{"formula": "Cs2Sr2(CO3)3", "sg": "I213", "xc": "r2SCAN", "B/G": 2.52, "longitudinal sound velocity vL [km s⁻¹]": 4.04, "shear-wave speed cs [km s⁻¹]": 2.06, "mean sound velocity vm [km s⁻¹]": 2.31, "Debye temperature θD [K]": 273, "amorphous limit of the lattice thermal conductivity [W/(m K)]": 0.72}
{"formula": "PtAgAu", "sg": "C2/m", "xc": "r2SCAN", "remark": "metallic, and in good metals electrons carry most of the heat", "B/G": 4.18, "longitudinal sound velocity vL [km s⁻¹]": 3.62, "shear-wave speed cs [km s⁻¹]": 1.54, "mean sound velocity vm [km s⁻¹]": 1.74, "Debye temperature θD [K]": 203, "amorphous limit of the lattice thermal conductivity [W/(m K)]": 0.57}
{"formula": "VPd4Cu", "sg": "Pmmm", "xc": "r2SCAN", "remark": "metallic, and in good metals electrons carry most of the heat", "B/G": 2.90, "longitudinal sound velocity vL [km s⁻¹]": 4.95, "shear-wave speed cs [km s⁻¹]": 2.41, "mean sound velocity vm [km s⁻¹]": 2.70, "Debye temperature θD [K]": 333, "amorphous limit of the lattice thermal conductivity [W/(m K)]": 0.93}
{"formula": "Mg2Co3MnS8", "sg": "R-3m", "xc": "r2SCAN", "remark": "metallic, and in good metals electrons carry most of the heat", "B/G": 2.75, "longitudinal sound velocity vL [km s⁻¹]": 6.13, "shear-wave speed cs [km s⁻¹]": 3.03, "mean sound velocity vm [km s⁻¹]": 3.40, "Debye temperature θD [K]": 392, "amorphous limit of the lattice thermal conductivity [W/(m K)]": 1.0}
{"formula": "CaNi6Zn6", "sg": "Immm", "xc": "r2SCAN", "remark": "metallic, and in good metals electrons carry most of the heat", "B/G": 2.40, "longitudinal sound velocity vL [km s⁻¹]": 5.18, "shear-wave speed cs [km s⁻¹]": 2.68, "mean sound velocity vm [km s⁻¹]": 3.00, "Debye temperature θD [K]": 378, "amorphous limit of the lattice thermal conductivity [W/(m K)]": 1.1}
{"formula": "ZrGaAl", "sg": "Pnma", "xc": "r2SCAN", "remark": "metallic, and in good metals electrons carry most of the heat", "B/G": 1.48, "longitudinal sound velocity vL [km s⁻¹]": 6.20, "shear-wave speed cs [km s⁻¹]": 3.69, "mean sound velocity vm [km s⁻¹]": 4.09, "Debye temperature θD [K]": 468, "amorphous limit of the lattice thermal conductivity [W/(m K)]": 1.1}
{"formula": "elpasolite-type (NH4)2NaCrF6", "xc": "r²SCAN+U", "B/G": 2.40, "longitudinal sound velocity vL [km s⁻¹]": 5.32, "shear-wave speed cs [km s⁻¹]": 2.76, "mean sound velocity vm [km s⁻¹]": 3.08, "Debye temperature θD [K]": 451, "amorphous limit of the lattice thermal conductivity [W/(m K)]": 1.5}
{"formula": "Y-211 (Y-211)", "xc": "r2SCAN", "B/G": 1.87, "longitudinal sound velocity vL [km s⁻¹]": 6.05, "shear-wave speed cs [km s⁻¹]": 3.38, "mean sound velocity vm [km s⁻¹]": 3.77, "Debye temperature θD [K]": 469, "amorphous limit of the lattice thermal conductivity [W/(m K)]": 1.2}
{"formula": "YNiCuSn", "sg": "F-43m", "xc": "r2SCAN", "remark": "metallic, and in good metals electrons carry most of the heat", "B/G": 2.79, "longitudinal sound velocity vL [km s⁻¹]": 4.53, "shear-wave speed cs [km s⁻¹]": 2.23, "mean sound velocity vm [km s⁻¹]": 2.50, "Debye temperature θD [K]": 288, "amorphous limit of the lattice thermal conductivity [W/(m K)]": 0.75}
{"formula": "Pd2Te3", "sg": "R-3m", "xc": "r²SCAN+rVV10", "remark": "metallic, and in good metals electrons carry most of the heat", "B/G": 2.34, "longitudinal sound velocity vL [km s⁻¹]": 3.52, "shear-wave speed cs [km s⁻¹]": 1.83, "mean sound velocity vm [km s⁻¹]": 2.05, "Debye temperature θD [K]": 213, "amorphous limit of the lattice thermal conductivity [W/(m K)]": 0.49}
{"formula": "CaPdPtGe2", "sg": "I-4m2", "xc": "r2SCAN", "remark": "metallic, and in good metals electrons carry most of the heat", "B/G": 3.95, "longitudinal sound velocity vL [km s⁻¹]": 3.95, "shear-wave speed cs [km s⁻¹]": 1.72, "mean sound velocity vm [km s⁻¹]": 1.94, "Debye temperature θD [K]": 217, "amorphous limit of the lattice thermal conductivity [W/(m K)]": 0.58}
{"formula": "Sc3BSb", "sg": "Pm-3m", "xc": "r2SCAN", "remark": "metallic, and in good metals electrons carry most of the heat", "B/G": 1.21, "longitudinal sound velocity vL [km s⁻¹]": 6.42, "shear-wave speed cs [km s⁻¹]": 4.03, "mean sound velocity vm [km s⁻¹]": 4.44, "Debye temperature θD [K]": 488, "amorphous limit of the lattice thermal conductivity [W/(m K)]": 1.1}